Q: What does rev-vdW-DF2 give for the fragmentation of Ti(CH₃CH(CH₂)CH₃)(CH₃)Cl₂ into Ti(CH₃)Cl₂ and CH₃CH(CH₂)CH₃ (all adsorbed) on the aluminum-terminated (110) facet of Al₃Ti?
A: The stretched Ti-C bond length in the TS geometry (bond breaking) is 3.83 Å, the absolute value of the transition-state imaginary frequency, frozen slab is 55 cm-1, the net Bader charge on the adsorbate in the activated complex is -1.84 e and the E_ZPE(TS) − E_ZPE(IS) is -0.07 eV.

Q: What does rev-vdW-DF2 give for the reaction Ti(C₂H₄)Cl₃* → TiCl₃* + C₂H₄* on Al-terminated γ-TiAl(110)?
A: The stretched Ti-C bond length in the TS geometry (bond breaking) is 3.81 Å, the absolute value of the transition-state imaginary frequency, frozen slab is 43 cm-1, the net Bader charge on the adsorbate in the activated complex is -2.38 e and the E_ZPE(TS) − E_ZPE(IS) is -0.02 eV.

Q: What does rev-vdW-DF2 give for the reaction TiCpCl* → TiCl* + (Cp)* on Si-terminated C54-TiSi2(111) precovered with 8.8 Si per nm² (slab cell with a surface area of 1.36 nm²) (remark: the saddle is mainly another motion than the bond's breaking)?
A: The stretched Ti-C bond length in the TS geometry (bond breaking) is 2.29 Å, the absolute value of the transition-state imaginary frequency, frozen slab is 25 cm-1, the net Bader charge on the adsorbate in the activated complex is 0.50 e and the E_ZPE(TS) − E_ZPE(IS) is -0.09 eV.